Compound  Space group  Functional  Result
Li4PmHo3Se8  R-3m  DFT (r2SCAN)  nearest-neighbour bond length d(Li–Se) 2.80 Å; nearest-neighbour bond length d(Ho–Se) 2.85 Å; nearest-neighbour bond length d(Pm–Se) 2.91 Å
Ce3Si2S8Br  C2/c  DFT (r2SCAN)  nearest-neighbour bond length d(Si–S) 2.11 Å; nearest-neighbour bond length d(Ce–S) 2.91 Å; nearest-neighbour bond length d(Ce–Br) 3.08 Å
CuZnAl  P21/m, monoclinic  DFT (r2SCAN)  nearest-neighbour bond length d(Zn–Al) 2.57 Å; nearest-neighbour bond length d(Cu–Al) 2.59 Å
LiBa2PuO6  Fm-3m  r2SCAN+U  nearest-neighbour bond length d(Pu–O) 2.00 Å; nearest-neighbour bond length d(Li–O) 2.17 Å; nearest-neighbour bond length d(Ba–O) 2.95 Å
CaCuScTe2Se  Cmcm, orthorhombic  DFT (r2SCAN)  nearest-neighbour bond length d(Cu–Se) 2.45 Å; nearest-neighbour bond length d(Cu–Te) 2.59 Å; nearest-neighbour bond length d(Sc–Se) 2.80 Å; nearest-neighbour bond length d(Ca–Se) 3.01 Å
VCoRuAl  F-43m, cubic  DFT (r2SCAN)  nearest-neighbour bond length d(Co–Al) 2.54 Å; nearest-neighbour bond length d(V–Co) 2.54 Å; nearest-neighbour bond length d(V–Ru) 2.54 Å
La6ZnAl3  P21/m, monoclinic  DFT (r2SCAN)  NN La–La separation 3.13 Å; nearest-neighbour bond length d(La–Al) 3.17 Å; nearest-neighbour bond length d(La–Zn) 3.19 Å
Na2AcInS4  Imma, orthorhombic  DFT (r2SCAN)  nearest-neighbour bond length d(In–S) 2.69 Å; nearest-neighbour bond length d(Na–S) 2.83 Å; nearest-neighbour bond length d(Ac–S) 2.94 Å
NpBr4  P2/c  r2SCAN+rVV10  nearest-neighbour bond length d(Np–Br) 2.64 Å
Ca4Pd3Au  Pmm2, orthorhombic  DFT (r2SCAN)  NN Pd–Pd separation 2.77 Å; nearest-neighbour bond length d(Pd–Au) 2.79 Å; nearest-neighbour bond length d(Ca–Pd) 3.00 Å
InAsO4  I41/amd, tetragonal  DFT (r2SCAN)  nearest-neighbour bond length d(As–O) 1.69 Å; nearest-neighbour bond length d(In–O) 2.20 Å
Y4Pt  I4/m, tetragonal  DFT (r2SCAN)  nearest-neighbour bond length d(Y–Pt) 2.99 Å
Li2NiCoF6  R3  r2SCAN+U  nearest-neighbour bond length d(Li–F) 1.91 Å; nearest-neighbour bond length d(Ni–F) 2.00 Å; nearest-neighbour bond length d(Co–F) 2.01 Å
Ca6As3O  Cmc21, orthorhombic  r2SCAN+rVV10  nearest-neighbour bond length d(Ca–O) 2.21 Å; nearest-neighbour bond length d(Ca–As) 2.88 Å
Y2SbP  R-3m, rhombohedral  r2SCAN+rVV10  nearest-neighbour bond length d(Y–P) 2.87 Å; nearest-neighbour bond length d(Y–Sb) 3.06 Å
alpha-Cs2MoO4  Pnma  DFT (r2SCAN)  nearest-neighbour bond length d(Mo–O) 1.77 Å; nearest-neighbour bond length d(Cs–O) 2.98 Å
Sr2AuTe  Cmcm, orthorhombic  r2SCAN+rVV10  NN Au–Au separation 2.94 Å; nearest-neighbour bond length d(Sr–Te) 3.23 Å
Zr2In3  Fdd2, orthorhombic  DFT (r2SCAN)  nearest-neighbour bond length d(Zr–In) 2.97 Å; NN In–In separation 3.01 Å
Rb3Co2F7  I4/mmm, tetragonal  r2SCAN+U  nearest-neighbour bond length d(Co–F) 2.03 Å; nearest-neighbour bond length d(Rb–F) 2.83 Å
V6Cr5Fe  Immm, orthorhombic  DFT (r2SCAN)  nearest-neighbour bond length d(V–Cr) 2.53 Å; nearest-neighbour bond length d(V–Fe) 2.54 Å
AgAtCl2  C2/m  r2SCAN+rVV10  nearest-neighbour bond length d(At–Cl) 2.66 Å; nearest-neighbour bond length d(Ag–Cl) 2.74 Å
RbRhUSe3  Cmcm  r2SCAN+rVV10  nearest-neighbour bond length d(Rh–Se) 2.44 Å; nearest-neighbour bond length d(U–Se) 2.81 Å; nearest-neighbour bond length d(Rb–Se) 3.40 Å
BaAgAuZn  R3m, rhombohedral  DFT (r2SCAN)  nearest-neighbour bond length d(Au–Zn) 2.70 Å; nearest-neighbour bond length d(Ag–Zn) 2.73 Å; nearest-neighbour bond length d(Ba–Ag) 3.33 Å
Ta4Fe2N  Fd-3m, cubic  DFT (r2SCAN)  nearest-neighbour bond length d(Ta–N) 2.17 Å; nearest-neighbour bond length d(Ta–Fe) 2.51 Å
Nb9Mo  P21/m  DFT (r2SCAN)  nearest-neighbour bond length d(Nb–Mo) 2.77 Å; NN Nb–Nb separation 2.81 Å
Mg2TiPd3  P4/mmm, tetragonal  DFT (r2SCAN)  nearest-neighbour bond length d(Ti–Pd) 2.68 Å; nearest-neighbour bond length d(Mg–Pd) 2.74 Å
Zr3InS  Cmcm, orthorhombic  DFT (r2SCAN)  nearest-neighbour bond length d(Zr–S) 2.48 Å; nearest-neighbour bond length d(Zr–In) 3.00 Å
ScO  R-3m, rhombohedral  DFT (r2SCAN)  nearest-neighbour bond length d(Sc–O) 2.03 Å
C16H18O8Zn  C2, monoclinic  r2SCAN+rVV10  nearest-neighbour bond length d(H–O) 0.98 Å; nearest-neighbour bond length d(H–C) 1.08 Å; nearest-neighbour bond length d(C–O) 1.26 Å; nearest-neighbour bond length d(Zn–O) 1.99 Å
Ba3Zn8Al3  Immm, orthorhombic  DFT (r2SCAN)  NN Zn–Zn separation 2.57 Å; nearest-neighbour bond length d(Zn–Al) 2.64 Å; nearest-neighbour bond length d(Ba–Zn) 3.36 Å
Rb3K3FeBr8  C2/m, monoclinic  r2SCAN+U+rVV10  nearest-neighbour bond length d(Fe–Br) 2.69 Å; nearest-neighbour bond length d(K–Br) 3.23 Å; nearest-neighbour bond length d(Rb–Br) 3.35 Å
HfNb8B12  Immm, orthorhombic  DFT (r2SCAN)  NN B–B separation 1.81 Å; nearest-neighbour bond length d(Nb–B) 2.37 Å; nearest-neighbour bond length d(Hf–B) 2.47 Å